compound & space group & case & lab value & functional & remark & result \\
\hline
Co & Im-3m & - & Co (P63/mmc): shear modulus 74.82 GPa (polycrystal, 298 K), Young's modulus 207 GPa (298 K) & EAM (force field) & doubtful: the cell is unstable against strain in DFT & shear modulus (VRH average) 55.39 GPa; Young's modulus (Voigt–Reuss–Hill average) 152.3 GPa; single-crystal elastic constant C11 217.4 GPa; single-crystal elastic constant C12 195.8 GPa; single-crystal elastic constant C44 137.1 GPa \\
pyrite-type platinum diarsenide & - & - & - & DFT-PBE & - & shear modulus (VRH average) 82.32 GPa; Young's modulus (Voigt–Reuss–Hill average) 205.4 GPa; single-crystal elastic constant C11 288.9 GPa; single-crystal elastic constant C12 58.80 GPa; single-crystal elastic constant C44 65.62 GPa; isotropic Poisson ratio (VRH) 0.247 \\
monoclinic ZrGeO$_{4}$ (zirconium germanate) & #13 & - & - & rigid-ion Morse (force field) & - & shear modulus (VRH average) 59.55 GPa; Young's modulus (Voigt–Reuss–Hill average) 162.9 GPa; isotropic Poisson ratio (VRH) 0.367; longitudinal wave velocity of the polycrystalline aggregate 7.418 km s⁻¹; transverse sound velocity v$_{t}$ of the polycrystalline aggregate 3.395 km s⁻¹; Debye temperature derived from elastic moduli 494.7 K \\
orthorhombic NaLiTa$_{2}$O$_{6}$ & #65 & - & - & MACE-MPA-0 (machine-learned potential) & - & shear modulus (VRH average) 104.0 GPa; Young's modulus (Voigt–Reuss–Hill average) 251.5 GPa; isotropic Poisson ratio (VRH) 0.209; longitudinal wave velocity of the polycrystalline aggregate 6.464 km s⁻¹; transverse sound velocity v$_{t}$ of the polycrystalline aggregate 3.919 km s⁻¹; Debye temperature derived from elastic moduli 563.7 K \\
cubic double perovskite Cs$_{2}$InBiBr$_{6}$ & - & - & - & DFT-PBE & - & shear modulus (VRH average) 7.08 GPa; Young's modulus (Voigt–Reuss–Hill average) 19.00 GPa; single-crystal elastic constant C11 47.20 GPa; single-crystal elastic constant C12 6.48 GPa; single-crystal elastic constant C44 2.83 GPa \\
orthorhombic PbSi$_{4}$Ge$_{5}$ & #44 & - & - & SevenNet-0 (machine-learned potential) & - & shear modulus (VRH average) 13.48 GPa; Young's modulus (Voigt–Reuss–Hill average) 37.50 GPa \\
hexagonal LaCdGe & #187 & - & - & PET-OMat-S (machine-learned potential) & - & shear modulus (VRH average) 36.70 GPa; Young's modulus (Voigt–Reuss–Hill average) 90.53 GPa; single-crystal elastic constant C11 117.6 GPa; single-crystal elastic constant C12 48.96 GPa; single-crystal elastic constant C13 28.60 GPa; single-crystal elastic constant C33 78.50 GPa \\
cubic K$_{2}$TaNbO$_{6}$ & #225 & - & - & DFT-PBEsol & - & shear modulus (VRH average) 123.8 GPa; Young's modulus (Voigt–Reuss–Hill average) 307.1 GPa; energy difference ΔE with respect to the Amm2 phase 0.71 meV/atom; isotropic Poisson ratio (VRH) 0.240; longitudinal wave velocity of the polycrystalline aggregate 7.857 km s⁻¹ \\
tetragonal GeSi$_{3}$ & #115 & - & - & PET-OMat-S (machine-learned potential) & - & shear modulus (VRH average) 57.24 GPa; Young's modulus (Voigt–Reuss–Hill average) 138.6 GPa; single-crystal elastic constant C11 165.4 GPa; single-crystal elastic constant C12 24.17 GPa; single-crystal elastic constant C13 50.95 GPa; single-crystal elastic constant C33 136.6 GPa \\
cubic AgZn & #221 & at the lattice parameters of MnZn & - & DFT-PBEsol & doubtful & shear modulus (VRH average) 57.50 GPa; Young's modulus (Voigt–Reuss–Hill average) 161.2 GPa; isotropic Poisson ratio (VRH) 0.401 \\
rhombohedral TlGaTe$_{2}$ (thallium gallium telluride) & #166 & - & - & PET-OMAD-S (machine-learned potential) & - & shear modulus (VRH average) 14.16 GPa; Young's modulus (Voigt–Reuss–Hill average) 38.33 GPa; single-crystal elastic constant C11 61.98 GPa; single-crystal elastic constant C12 39.53 GPa; single-crystal elastic constant C13 33.59 GPa; single-crystal elastic constant C33 56.50 GPa \\
monoclinic Li$_{2}$ScTaS$_{4}$ & #10 & - & - & PET-OMAD-S (machine-learned potential) & - & shear modulus (VRH average) 42.22 GPa; Young's modulus (Voigt–Reuss–Hill average) 104.5 GPa \\
rhombohedral GaBP$_{2}$ & #160 & - & - & MACE-MPA-0 (machine-learned potential) & - & shear modulus (VRH average) 46.08 GPa; Young's modulus (Voigt–Reuss–Hill average) 119.1 GPa; single-crystal elastic constant C11 143.6 GPa; single-crystal elastic constant C12 54.45 GPa; single-crystal elastic constant C13 64.03 GPa; single-crystal elastic constant C33 228.8 GPa \\
2H-indium arsenide & - & - & InAs (F-43m): shear modulus 28 GPa, Young's modulus 76 GPa (polycrystal) & WC & doubtful & shear modulus (VRH average) 24.98 GPa; Young's modulus (Voigt–Reuss–Hill average) 65.30 GPa; single-crystal elastic constant C11 92.20 GPa; single-crystal elastic constant C12 44.18 GPa; single-crystal elastic constant C13 31.27 GPa; single-crystal elastic constant C33 110.1 GPa \\
rhombohedral GaIn$_{3}$O$_{6}$ & #148 & - & - & SevenNet-l3i5 (machine-learned potential) & - & shear modulus (VRH average) 57.60 GPa; Young's modulus (Voigt–Reuss–Hill average) 149.3 GPa; single-crystal elastic constant C11 254.4 GPa; single-crystal elastic constant C12 115.1 GPa; single-crystal elastic constant C13 64.54 GPa; single-crystal elastic constant C33 154.2 GPa \\
trigonal Al$_{2}$YLuO$_{6}$ & #156 & - & - & SevenNet-l3i5 (machine-learned potential) & - & shear modulus (VRH average) 43.26 GPa; Young's modulus (Voigt–Reuss–Hill average) 110.5 GPa; single-crystal elastic constant C11 263.6 GPa; single-crystal elastic constant C12 115.0 GPa; single-crystal elastic constant C13 44.78 GPa; single-crystal elastic constant C33 56.48 GPa \\